DFT results

With PET-OMat-S (machine-learned potential), we obtain for CrMoN2 (space group P-3m1) a bulk modulus B_0 of 270 GPa. With SevenNet-0 (machine-learned potential), we obtain for La2YIn3Te6 (space group C2/m) a bulk modulus B_0 of 27 GPa. Calculations on Y2Mg3Si2 (space group C2/m) with PET-OMat-S (machine-learned potential) yield a bulk modulus B_0 of 59 GPa. Calculations on Cs3PoF (space group Pm-3m) with PBEsol yield a bulk modulus B_0 of 17 GPa. Calculations on Mg2La2Sb2O (space group I4/mmm) with PBEsol yield a bulk modulus B_0 of 72 GPa. Calculations on Co2PtCu8 (space group C2/m) with EAM (force field) yield a bulk modulus B_0 of 144 GPa. With SevenNet-0 (machine-learned potential), we obtain for Cu2PbSeTe2 (space group Cmc2_1) a bulk modulus B_0 of 40 GPa. Calculations on ScNbZn4 (space group F-43m) with PET-OMat-S (machine-learned potential) yield a bulk modulus B_0 of 99 GPa.